HgZn4S3Te2 (R3m), (11-20) surface, 4.1 Å film; PBEsol; ionization energy: 5.68 eV